Computed values

InScSTe2, 2D slab, two layers, turned 180°, S over a deeper Te
functional: PBE+D3(BJ)
interlayer binding energy Eb of the two sheets: 0.384 J m⁻²

ordered GaTe0.5Se0.5, 2D slab, two layers, parallel, Te over Ga
functional: DFT (LDA)
interlayer binding energy Eb of the two sheets: 0.183 J m⁻²

zirconium disulfide, 2D slab, two layers, turned 180°, S over a deeper S
functional: DFT (LDA)
interlayer binding energy Eb of the two sheets: 0.257 J m⁻²

cadmium chloride, 2D slab, two layers, turned 180°, Cl over Cd
functional: DFT (LDA)
interlayer binding energy Eb of the two sheets: 0.115 J m⁻²

cadmium iodide, 2D slab, two layers, turned 180°, I over I
functional: MACE-MPA-0+D3(BJ) (machine-learned potential)
interlayer binding energy Eb of the two sheets: 0.126 J m⁻²

InSbSe2Te, 2D slab, two layers, parallel, Te over a deeper Se
functional: PET-OMat-S+D3(BJ) (machine-learned potential)
interlayer binding energy Eb of the two sheets: 0.395 J m⁻²

SbBiSeTe2, 2D slab, two layers, parallel, Te over Se
functional: r2SCAN+rVV10
interlayer binding energy Eb of the two sheets: 0.295 J m⁻²

gallium selenide, 2D slab, two layers, turned 180°, Se over a hollow
functional: PBEsol+D3(BJ)
interlayer binding energy Eb of the two sheets: 0.462 J m⁻²